Ge3Hf3N8 (R-3m) by DFT-HSE06 (remark: doubtful: it includes the strain energy of another functional's geometry) => ΔE_mix vs. Fd-3m Ge3N4 and Fd-3m Hf3N4 200.6 meV atom⁻¹